Simulation summary

wurtzite LiBr (space group P63mc), (21-30) surface by r2SCAN meta-GGA → E<sub>surf</sub> 0.21 J/m^2
Al2Se3 (space group Cc), (010) surface by r2SCAN meta-GGA → E<sub>surf</sub> 0.42 J/m^2
HoMn6Sn6 (space group P6/mmm), (10-10) surface by r2SCAN meta-GGA → E<sub>surf</sub> 0.93 J/m^2
MgGeTeO<sub>6</sub> (space group P-31c, #163), (0001) slab by r2SCAN meta-GGA → E<sub>surf</sub> 0.91 J/m^2
Mo<sub>2</sub>Zr<sub>2</sub>C<sub>3</sub> (space group C2/m, #12), (3 1 -1) slab by r2SCAN meta-GGA → E<sub>surf</sub> 1.89 J/m^2
Zn<sub>2</sub>MoHf<sub>3</sub> (space group P-3m1, #164), (12-32) slab by r2SCAN meta-GGA → E<sub>surf</sub> 2.24 J/m^2
Al<sub>3</sub>YGe<sub>3</sub> (space group P6<sub>3</sub>mc, #186), (0001) slab by r2SCAN meta-GGA → E<sub>surf</sub> 0.66 J/m^2
In<sub>4</sub>LaCa<sub>3</sub> (space group R-3m, #166), (0001) slab by r2SCAN+rVV10 → E<sub>surf</sub> 0.95 J/m^2